a mean-field microkinetic model on r²SCAN+rVV10//rev-vdW-DF2 (worse than guessing on published processes) gives thermal ALD of Ir on Ir(211) from Ir(acetylacetonate)(CO)2, followed by SiH4 (doses: 10 Pa for 2 s then 100 Pa for 10 s, with 5 s purges, acac: acetylacetonate) (remark: this model missed its lab check; every site acts as a step edge in the model; the precursor already loosens a ligand as it lands; the model has no sink for the precursor's carbon, so any that stays limits growth; no growth of Ir, with solid SiC favoured; that may be false, as this functional puts deposition too far uphill) a net Ir GPC at 400 °C of 0.018 atoms/nm².